formula, space group, case, experimental value, theory, remark, result
BiSbS3, C2/m, -, -, r2SCAN, doubtful: it includes the strain energy of another functional's geometry, E_form -0.32 eV per atom
Co3MnSe4, #215, "Cu_Mn, 1 in 4", -, LDA, -, "near-Fermi-level density of states (DOS, window half-width ≈ 0.4 eV) 0.963 states/eV per atom"
Bi2PdY, #129, -, -, PBEsol, -, mean atomic volume 24.4 Å³/atom
Co4Pt5Cu, Cm, -, -, EAM (force field), -, bulk modulus 201 GPa
SnAu2Ba2As, #187, "(11-20) surface, 9.2 Å film", -, TM, doubtful: it includes the strain energy of another functional's geometry, surface energy 0.77 J/m^2
In2PAs, #29, "(1 0 0) surface, 7.3 Å film", -, PBEsol, -, surface energy 0.37 J/m^2
enargite Cu3AsS4, -, "Hg_Cu (site 1 of 2), 1 in 12", -, r2SCAN, -, substitution energy E_sub 1.19 eV
GaInCu2Se2Te2, #5, "(1 0 0) surface, 11.8 Å film", -, PBEsol, -, CBM depth below vacuum 3.93 eV
Bi2SrO6, #162, "Nb_Bi, 25% Nb", -, PBEsol, doubtful: two programs disagree under PBEsol, median energy of optical excitations 6.743 eV
La4Hf2TiO12, R-3, -, -, HSE06, -, formation energy referenced to the R-3 phases of La4Ti3O12 and La4Hf3O12 13.43 meV atom⁻¹
VCo3, Pm-3m, "(111) surface, 10.0 Å film", -, r2SCAN, doubtful, electron work function 5.04 eV
magnesium scandium selenide spinel, -, "neutral V_Sc, 28-atom cell, from the pure elements", -, PBEsol, "doubtful: the cell, or its vacuum, may be too small for this result", ΔEf 6.66 eV
AlAu2Ba6, #69, "(1 0 0) surface, 8.5 Å film", -, LDA, -, electron work function 1.47 eV
PtK2Te2, #12, "Sb_Te, 1 in 14", -, mBEEF, doubtful: it includes the strain energy of another functional's geometry, substitution energy E_sub 1.35 eV
Au4RhSc5, #123, "(1 1 0) surface, 9.4 Å film", -, PBEsol, -, electron work function 3.71 eV
AcFBrI, R3m, "sheet, 3 layers", -, HSE06+D3(BJ), -, theoretical min. direct gap 4.410 eV; direction-averaged hole mass mh (harmonic mean) 0.706 m_e
BiGaPt2Hf2, #122, "(1 1 0) surface, 4.5 Å film", -, r2SCAN, -, electron work function 4.09 eV
dihafnium sulfide (Hf2S), #164, "(11-20) surface, 5.1 Å film", -, HSE06, -, "near-Fermi-level density of states (DOS, window half-width ≈ 0.2 eV) 0.697 states/eV per atom"
Ta3Ni, Pm-3n, "Au substituting for Ni, 1 in 8", -, LDA, -, "near-Fermi-level density of states (DOS, window half-width ≈ 0.4 eV) 1.050 states/eV per atom"
AgCd2GaS4, Pmn21, "Cu substituting for Cd, 1 in 8", "undoped AgCd2GaS4 (orthorhombic, Pmn21): optical gap = 2.15 eV (300 K)", HSE06, -, theoretical maximum gap around the Fermi energy 1.327 eV; theoretical energy gap between occupied and unoccupied states 0.717 eV; total magnetic moment per cell 1 μB; largest local magnetic moment (spin contribution) 0.515 μB
Li6Be3SiGe2, Imm2, -, -, PBEsol, -, mean atomic volume 12.1 Å³/atom
PbCaS2, #123, -, -, PBEsol, -, G_VRH 33.81 GPa; VRH-averaged elastic modulus E 85.41 GPa; c11 104.7 GPa; c12 54.26 GPa; c13 19.69 GPa; c33 143.6 GPa
GaCo2Y2, #15, -, -, r2SCAN, -, magnetic moment per atom 0.18 μB per atom
Pd3Ti2, #12, "Mg_Pd (next to 7 Pd and 5 Ti), 1 in 18", -, PBEsol, -, "near-Fermi-level density of states (DOS, window half-width ≈ 0.4 eV) 0.976 states/eV per atom"